nickel cobalt sulfide (NiCo₂S₄) (space group Fd-3m), (1 1 0) face, terminated by a half-occupied layer of S over a half-occupied layer of Co, a half-occupied layer of S and NiCoS₂ / r²SCAN / surface formation energy 1.18 J/m^2
BaRuO4 (space group P21/c), (011) surface, ending in O over O and BaRu / r²SCAN / surface formation energy 0.32 J/m^2
CsAg3Se2 (space group C2/m), (001) surface, ending in Cs over Se / r²SCAN+rVV10 / surface formation energy 0.38 J/m^2
sulvanite-type copper tantalum sulfide (space group P-43m), (1 1 0) face, terminated by a half-occupied layer of Cu₂S₂ over CuTaS₂ / r²SCAN / surface formation energy 0.65 J/m^2
C₁₀H₁₄CdN₄O₄ (space group P-1), (0 1 1) face, terminated by H over H (out of NH₂), C, C (out of CN), C, H, N (out of CN), NH (out of NH₂), H and C / r²SCAN+rVV10 / surface formation energy 0.16 J/m^2
ordered In₀.₅Al₀.₅N (space group Pmc2₁), (0 1 0) face, terminated by InN over Al / r²SCAN / surface formation energy 1.71 J/m^2
Sc4GeTe4 (space group C2/m), (101) surface, ending in ScTe2 (out of Sc4GeTe4) over Sc3GeTe2 (out of Sc4GeTe4) and Sc4GeTe4 / r²SCAN+rVV10 / surface formation energy 0.67 J/m^2
Nd₃Ni₂Sn₇ intermetallic (space group Cmmm), (1 5 1) face, terminated by Ni over NdSn₃ / r²SCAN / surface formation energy 0.76 J/m^2
BaBi₃ intermetallic (space group Pm-3m), (1 1 1) face, terminated by BaBi₃ over BaBi₃ / r²SCAN+rVV10 / surface formation energy 0.52 J/m^2
Ta₅Mn intermetallic (space group P4/mmm), (0 0 1) face, terminated by a half-occupied layer of Mn over Ta / r²SCAN / surface formation energy 3.21 J/m^2
antiperovskite Mn3SnN (space group Pm-3m), (110) surface, ending in half a plane of Mn over MnSnN / r²SCAN / surface formation energy 1.18 J/m^2
barium magnesium silicide BaMgSi (space group P4/nmm), (0 0 1) face, terminated by Ba over Si / r²SCAN / surface formation energy 0.29 J/m^2
lanthanum molybdenum oxide La₂MoO₅ (space group I4/m), (1 0 1) face, terminated by O over LaO / r²SCAN+U / surface formation energy 0.73 J/m^2
rubidium manganese chloride Rb₃Mn₂Cl₇ (space group I4/mmm), (1 1 2) face, terminated by Rb over Cl and 2 Cl / r²SCAN+U+rVV10 / surface formation energy 0.38 J/m^2
beta-Ta₃Ge, (1 0 0) face, terminated by Ta over Ge and Ta / r²SCAN / surface formation energy 2.64 J/m^2
F6 Ge2 Mn1 (space group P2₁/c), (0 1 0) face, terminated by Ge over F, F and F / r²SCAN+U / surface formation energy 0.18 J/m^2